With WC, we obtain for MnPt5 in Cmmm, No. 65 a density of states within about 0.2 eV of the Fermi level of 1.079 states/eV per atom, a spin polarisation near the Fermi level of 21.04 % and a largest spin moment on one atom of 3.640 μB.

With DFT (PBEsol), we obtain for CuGaC4P3N in R3m, No. 160 (remark: doubtful: it relaxed to a cell whose proportions differ from the given one's by over 8%) a formation energy of 1.0 eV per atom.

With DFT (PBEsol), we obtain for Ti2ZnAl in P4/mmm a density of states within about 0.2 eV of the Fermi level of 0.952 states/eV per atom, a mean Fermi velocity of 2.815 10⁵ m/s, a shear modulus (Hill average) of 62.87 GPa, a Young's modulus (Hill average) of 160.8 GPa, an elastic constant C11 of 171.4 GPa and an elastic constant C12 of 91.92 GPa.

Calculations on TaZrN2 in P-62m, No. 189 with hybrid DFT (HSE06) (remark: doubtful: it includes the strain energy of another functional's geometry) yield a formation energy of -1.3 eV per atom.